Computed values

According to r2SCAN+rVV10, carbon-doped polar orthorhombic Hf₀.₅Zr₀.₅O₂ (space group Pca2_1), C on 3.12% of anion sites, compensating V_O on 3.12% of O sites (zero pressure, single Hf₁₆Zr₁₆C₂O₆₀ SQS realization, lowest switching path found with all atoms free to move independently, 32 f.u.) (remark: not checked against measurements) has a ferroelectric switching barrier of 44.4 meV per formula unit.
According to LAK ΔSCF on r2SCAN geometries, the nearest metal to an H on metal at interstitial H (charge -1) in amorphous oxide with a metal composition of In:Ga:Zn = 5:1:3 (remark: not checked against measurements; a learned potential made the glass; without the cell's charged background, about 0.2 eV higher per unit of positive charge; some sites include a lasting rearrangement of the glass; most sites probably have a lower form) has an average In 3d binding energy shift for 13 sites occupied by In, with respect to the In average in the defect-free film of -0.22 eV, a lowest shift in In 3d core-electron binding energy (ΔCEBE) among 13 indium sites, measured from the indium mean in the defect-free film of -0.54 eV, an In 3d core-level shift (CLS) from the mean In 3d BE of the defect-free film, maximum across the 13 sites that are In of 0.07 eV, an average In 3d binding energy of the 3 sites bonded to 4 O and 1 H minus the average for In in the defect-free film of -0.35 eV, an average In 3d binding energy of the 8 sites bonded to 5 O and 1 H minus the average for In in the defect-free film of -0.16 eV and an average Zn 2p binding energy shift for 11 sites occupied by Zn, with respect to the Zn average in the defect-free film of -0.07 eV.
At the ωB97X-D3(BJ) level, the product complex of the gas-phase reaction CoCp(CO)2 + SiF(OSiH3)3 → CoF(CO)2 + Si(OSiH3)3(cyclo[CHCHCHCHCH]) (singlet; second reactant: a molecular model of a fluoride; surface modeled: silica) shows a r_Si–C (bond formed during the reaction) of 1.88 Å and a silicon-carbon bond order from Mayer analysis for the bond that the reaction forms of 0.96.
At the r2SCAN level, an O atom (bonded to 1 In and 2 Ga; 3.99 Å from the defect) (the lower in shift of 2 such) at interstitial H (charge +1; as a hydroxyl; nearest metals Ga at 2.4 Å, Ga at 2.6 Å, Ga at 2.7 Å, In at 2.8 Å and In at 2.9 Å) in amorphous In-Ga-O with In:Ga = 1:5 (remark: not checked against measurements; a learned potential made the glass; without the cell's charged background, about 0.2 eV higher per unit of positive charge; with the core hole its sign may differ) shows a ΔEB(O 1s, initial state) with respect to the pristine-film O average of -0.33 eV and an initial-state chemical shift of the O 1s XPS binding energy from the same atom's defect-free value of 0.03 eV.
At the r2SCAN level, an In atom (bonded to 5 O at 2.02 to 2.27 Å) in amorphous In-Ga-O with In:Ga = 3:1 (quenched, defect-free, sample ID 5) (remark: such values missed their lab check, which had only other elements; a learned potential made the glass) shows a C_Q (e²qQ/h) of ¹¹⁵In of -147 MHz and a η (EFG) of 0.11.
According to r2SCAN, a pair made of S on the O site and Lu on the Hf site in monoclinic hafnium dioxide (q = +1, 3-fold coordinated O site, host O–Hf bond lengths 2.04–2.14 Å) (remark: such values missed their lab check) has an initial-state O 1s core-level binding-energy shift relative to the perfect crystal (single atom 3.2 Å from the defect center, highest value among 3 inequivalent sites at that distance) of 0.33 eV, a defect-induced change in the 1s binding energy of one oxygen atom 3.3 Å from the center of the defect (initial-state model, relative to the perfect crystal) of 0.44 eV, a defect-induced change in the 1s binding energy of one oxygen atom 3.4 Å from the center of the defect (initial-state model, relative to the perfect crystal) of 0.16 eV, a defect-induced change in the 1s binding energy of one oxygen atom 3.7 Å from the center of the defect (initial-state model, relative to the perfect crystal) of 0.14 eV, a defect-induced change in the 1s binding energy of one oxygen atom 3.8 Å from the center of the defect (initial-state model, relative to the perfect crystal) of 0.10 eV and a defect-induced change in the 1s binding energy of one oxygen atom 4.2 Å from the center of the defect (initial-state model, relative to the perfect crystal) of 0.33 eV.
At the r2SCAN level, a pair made of a N vacancy and Hf on the Si site in beta-trisilicon tetranitride (q = +3, N site (3 × Si, 1.73 Å)) (remark: the vacancy's electrons may be shared out unevenly) shows a mean Bader charge on 2 N atoms at 3.2 Å from the defect centre of -2.30 e, a mean Bader charge on 2 N atoms at 3.4 Å from the defect centre of -2.30 e, a Bader charge on a single N atom at 3.5 Å from the defect centre of -2.28 e, a Bader charge on a single N atom at 4.9 Å from the defect centre of -2.28 e and a Bader charge on a single N atom at 5.2 Å from the defect centre of -2.28 e.
At the G0W0@ωB97X-D3(BJ)//ωB97X-D3(BJ) level, gaseous Rh(O2CH)3 (name: tris(formato)rhodium) (remark: not checked against measurements) shows a binding energy of occupied level 7 counted down from the HOMO, degenerate levels counted once of 13.7 eV, a binding energy of occupied level 8 counted down from the HOMO, degenerate levels counted once of 15.5 eV, a binding energy of occupied level 9 counted down from the HOMO, degenerate levels counted once of 16.1 eV, a binding energy of occupied level 10 counted down from the HOMO, degenerate levels counted once of 16.7 eV, a binding energy of occupied level 11 counted down from the HOMO, degenerate levels counted once of 17.1 eV and a binding energy of occupied level 12 counted down from the HOMO, degenerate levels counted once of 17.6 eV.
According to ωB97X-D3(BJ), the activated complex in the gas-phase protolytic reaction between RuCl₂(CO)₃ and N₂H₄ that yields Ru(NH₂NH)Cl(CO)₃ and HCl (S = 0 pathway, step 2 of 2) has a r_H–Cl (bond formed during the reaction) of 1.28 Å and a hydrogen-chlorine bond order from Mayer analysis for the bond that the reaction forms of 0.95.
At the RPBE level, the Zr-doped Σ19(331)[1-10] symmetric tilt GB of fcc Cu (1 solute atom per 1.11 nm²) (remark: only its sign in r2SCAN was checked against measurements) shows a change in ideal work of separation per segregant atom, Rice-Wang thermodynamic model, segregant at its most favourable site on either fracture surface (negative if embrittling) of 0.10 eV.
At the r2SCAN level, a Si vacancy near the interface of nitrided SiO2 on the polar faces of 4H-SiC (5.8 Å into the 4H-SiC from interface 1, the Si face, (0001), of 4H-SiC against nitrided SiO2, at a site bonded to 4 C) (remark: one site in one model; the defect moves or rebonds away from this site; the same calculation in HSE06 missed its lab check) shows an effective Hubbard correlation energy U of the defect at charge -1 of 0.44 eV.
At the optB86b-vdW level, 4-layer WSe₂ with AbA BcB CaC BcB stacking (stacking sequence read from the bottom up, capital letters denote anions) (remark: not checked against measurements; sensitive to the choice of valence shells) shows an Eb per interface of 24.80 meV Å⁻².
According to HSE06-D3(BJ)//r2SCAN+rVV10, the reaction O-H* + AlHMe2 → O-AlMe2* + H2 (first ligand exchange) on α-Al₂O₃(0001) bearing 15.3 bridging OH per nm² (hydroxylated) (cell area 1.37 nm²) has a computed HOMO–LUMO gap of the thin slab before reaction (including surface states) of 5.65 eV, a vacuum-aligned highest occupied eigenvalue of the initial slab of -6.32 eV and a lowest unoccupied orbital energy of the unreacted slab on the vacuum scale of -0.67 eV.
According to r2SCAN, Ca diffusing by the vacancy mechanism in zirconium(III) nitride (ZrN) (Fm-3m, no. 225) (substituting for Zr, as a complex with a vacant Zr site) (remark: this method missed its lab check) has a diffusion activation energy at constant vacancy concentration of 4.44 eV.
At the r2SCAN level, a Ga atom (bonded to 4 O; to 5 O without the defect; 3.50 Å from the defect) at an O vacancy (charge +2; the missing O was bonded to 2 In and 1 Ga; nearest metals In at 2.2 Å, In at 2.3 Å, Ga at 2.8 Å, Ga at 3.3 Å and Ga at 3.5 Å) in amorphous In-Ga-O with In:Ga = 1:2 (remark: such values missed their lab check; a learned potential made the glass; includes a lasting rearrangement of the glass) shows a ⁷¹Ga quadrupole coupling constant (C_Q) of 23.1 MHz and a η (EFG) of 0.88.
At the r2SCAN+rVV10 level, the short-circuited TiN(111)/Pca2_1-Hf₀.₅Zr₀.₅O₂(001)/TiN(111) heterostructure with each electrode terminated by its N plane (8 cation planes thick, ordered alloy, rock-salt TiN strained to fit the film, abrupt single-domain model, polarization counted from cubic fluorite, with 1 O removed for each outermost cation at its top interface, polarized toward the top interface, planes counted from the interface that the polarization points away from) (remark: not checked against measurements; an electrode reconstructed) shows a mean QTAIM charge of the cations in cation plane 1 of 2.61 e, a mean QTAIM charge of the cations in cation plane 2 of 2.67 e, a mean QTAIM charge of the cations in cation plane 3 of 2.67 e, a mean QTAIM charge of the cations in cation plane 4 of 2.67 e, a mean QTAIM charge of the cations in cation plane 5 of 2.67 e and a mean QTAIM charge of the cations in cation plane 6 of 2.67 e.
At the r2SCAN+rVV10 level, o-ZrO₂ (Pca21) with 6.25 cation % Al filled layer by layer into adjacent cation planes stacked along [001] and compensating vacancies at 1.56% of the O positions (shift-across path via Pbcm (O crosses the cation planes), homogeneous reversal, Zr₃₀Al₂O₆₃ cell, zero stress) shows a volume per cation site at the transition state of 32.81 Å³ and a computed VBM–CBM gap (at the transition state) of 4.3 eV.
According to HISS + one-dimensional multiphonon theory with HSE06 coupling, Co on the La site in hexagonal lanthanum(III) oxide (P-3m1, no. 164) (spin magnetic moments of 6 and 5 μB in charge states +2 and +1, respectively) (remark: the same atoms are lower as another defect; the spin is unsure; a lower electronic state was found; the host also self-traps holes; such values missed their lab check badly, and real capture can be far faster) has a direct nonradiative multiphonon hole capture cross section at T = 300 K, initial charge state +1 of 1.1e-16 cm².
At the HSE06 on r2SCAN geometries level, an O atom (bonded to 2 In and 2 Zn; 2.85 Å from the defect) (the lower in coupling of 2 such) at an O vacancy with two H 4.1 and 4.2 Å away (charge 0; as two H on metals; the missing O was bonded to 4 In; the metals nearest to the vacant site are In at 2.3 Å, In at 2.6 Å, In at 2.6 Å, In at 2.8 Å and Zn at 3.0 Å) in amorphous In-Zn-O with In:Zn = 1:2 (remark: such values missed their lab check; a learned potential made the glass) shows a ¹⁷O NMR quadrupolar coupling parameter C_Q of 2.38 MHz.
At the LAK on r2SCAN geometries level, a Ga atom (with a share of the trapped electrons; neighbours O at 1.80 and 1.90 Å; H at 2.14 Å; nearest metal Zn at 2.35 Å; 1.85 Å from the defect) at an O vacancy holding one H (charge -1; as H on metal; the missing O was bonded to 2 Ga and 1 Zn; nearest metals Ga at 1.8 Å, Ga at 1.8 Å, Zn at 2.4 Å, Zn at 3.0 Å and Zn at 3.3 Å) in amorphous Ga-Zn-O with Ga:Zn = 1:1 (remark: such values missed their lab check; a learned potential made the glass; metals trap two of the electrons; the sign means little, as η is near 1) shows a ⁷¹Ga quadrupole coupling constant (C_Q) of -51.8 MHz and a η (EFG) of 0.95.
According to TASK, Zn on Hf's site near the interface of amorphous HfO2 on amorphous InGa3Zn2O8 (0.9 Å into the amorphous HfO2 from interface 2, at a site bonded to 6 O) (remark: one site in one model; a metastable level in HSE06; the glass itself may hold the carrier; involves a charge at which the stack's own anions bond to each other; the same calculation in HSE06 missed its lab check) has an E(0/-1) − EV, with EV of amorphous InGa₃Zn₂O₈ of 0.71 eV.
At the r2SCAN level, Sc segregant at the N-terminated Cu(111)/TiN(111) coincidence interface (solute at its lowest-energy site, one per 0.66 nm², with TiN strained -2.4% and -2.4% to fit a 4:3 surface-cell match at 30° rotation) (remark: an idealized interface, with no sites tried inside the TiN; the two sides sheared, so it depends on the coverage) shows a smallest Sc-N spacing around the Sc solute of 2.07 Å, a smallest Sc-Cu spacing around the Sc solute of 2.55 Å, a QTAIM charge of the Sc solute of 1.68 e and a V_Vor(Sc solute) of 11.4 Å³.
At the r2SCAN+rVV10 level, the reaction In-O + NH3 → In-NH2 + H-O of one molecule with one In-O bond in glassy In₂O₃ (one 2.21 Å bond, chosen for its low-lying saddle point, between the attacked In (bonded to 5 O) and the leaving O (bonded to 4 In, at 86°, 94° and 146° to the bond)) (remark: a learned potential made the glass) shows a computed Eg(Γ) before the molecule arrives of 0.98 eV, a computed reactant-state energy gap of the cell at the Gamma point (molecule alongside) of 1.09 eV, a computed electronic gap of the cell at k = 0 in the transition state (TS) of 0.81 eV and a computed Γ–Γ gap of the periodic cell in the product configuration of 1.01 eV.
According to PBEsol, Zn at an interstitial site in zinc blende boron monoarsenide (in the energetically most favorable arrangement on its migration route) (remark: not checked against measurements) has a relaxation volume in charge state +2 with the Fermi level at the valence band maximum of 16.1 Å³ and a ΔV_rel (q = +2, EF = EC) of 13.9 Å³.
At the r2SCAN+rVV10 level, a rearranged form of hydroxylated tetragonal SrTiO3(001), SrO-ended, with OH that bridge two Sr and lattice OH, after adsorbing 5.0 HF per nm² (1.21 nm² cell) (remark: a rebuilt layer, which a real surface needn't reach; from a provisional projection) shows an average ICOHP of the intact O–Sr back bonds before surface modification (lifted surface O bonded to 1 added H) of -0.95 eV and a post-modification average ICOHP of the intact back-bonds to Sr from a raised surface O coordinated to 1 added H of -0.73 eV.
At the HSE06 on r2SCAN geometries level, an O atom (bonded to 2 In and 2 Zn; 3.64 Å from the defect) at an O vacancy holding two H (charge 0; as two H on metals; the missing O was bonded to 2 In, 1 Ga and 1 Zn; nearest metals In at 2.0 Å, In at 2.2 Å, Ga at 2.3 Å, Zn at 2.8 Å and Ga at 3.3 Å) in amorphous oxide with a metal composition of In:Ga:Zn = 3:1:2 (remark: such values missed their lab check; a learned potential made the glass; includes a lasting rearrangement of the glass) shows a ¹⁷O NMR quadrupolar coupling parameter C_Q of 1.67 MHz.
At the r2SCAN with HSE06 band edges level, Sc on the Ga site in ordered Ga₀.₇₅Al₀.₂₅P (P-43m, no. 215) (ordered phase of the alloy) shows an only stable charge state q of 0.00 e.
According to B3LYP-D4/C-PCM, the first transition state in the aqueous cleavage of the Si-O bond of Si(OH)-O at a bridgehead of the cage Si(OSiH2O)3SiH (a cluster model of SiO2) by water (helped by H3PO4) (3 further explicit waters, etchant at 1 mol/L, associative path; at this point: Si-O forms and H transfer) has a Si–O distance to the leaving group of 1.660 Å, an absolute value of the imaginary frequency of 597 cm⁻¹, a r(Si–O, forming) of 1.885 Å and a forming bond–leaving group bond angle of 84 degrees.
At the HSE06-D3(BJ)//r2SCAN+rVV10 level, the etch step (*Ge)GeF3 + HCl(g) → *GeH + GeClF3(g) (HCl breaking the last Ge-Ge back bond; once the site has reacted with 2 F2) on Ge(100)-(2×1), with one F on each dimer atom (1.28 nm² cell) (remark: not checked against measurements; may include the relief of strain in an etched pit; other bonds change too) shows an overall reaction energy (isolated reactants to isolated products) of 1.23 eV and a reaction energy before product desorption (relative to isolated reactants) of 0.67 eV.
At the TASK on r2SCAN geometries level, zirconium-doped rutile GeO₂ (P42/mnm), 2.08% Ge-site substitution, 7.5×10²⁰ cm⁻³ (periodic charge-neutral doping, pristine r2SCAN lattice constants, SOC not included) (remark: not checked against measurements) shows a VBM shift upon doping, with host-core alignment of -0.005 eV, a band-unfolding weight of the VBM state of 99 %, a Zr character of the VBM of 0.0 %, a ΔE_CBM (doped minus undoped, host cores aligned) of 0.113 eV, a Bloch character retained by the conduction band edge of 96 % and a zirconium character of the conduction band edge of 0.2 %.
At the HSE06 on r2SCAN geometries level, the 60 In atoms in amorphous In-Zn-O with In:Zn = 5:1 (quenched, defect-free, sample ID 6) (remark: such values missed their lab check, which had only other elements; a learned potential made the glass) shows an avg. ¹¹⁵In QCC magnitude (C_Q, all sites) of 220 MHz, a mean indium-115 quadrupolar coupling magnitude C_Q for the 29 atoms with 5 oxygen nearest neighbours of 224 MHz and a mean indium-115 quadrupolar coupling magnitude C_Q for the 29 atoms with 6 oxygen nearest neighbours of 214 MHz.
According to r2SCAN+rVV10, a free-standing (0001) film of 7 cation layers cut from wurtzite (P63mc) AlN (2×2 cell, with 3 × (OH⁻ added on the positive face and H⁺ added on the negative face), doped with 1 Y for Al per 33 Å² cell, dopants in the outermost cation layer at the polarization's positive face) (remark: not checked against measurements; includes a lasting rearrangement of the host) has a mean effective coordination number (ECoN) of Y of 5.5, an average bond length around yttrium of 2.322 Å, an average Bader effective charge of Y of 2.16 e and a mean per-bond change in bond vector at large distances from the dopants of 0.00 Å.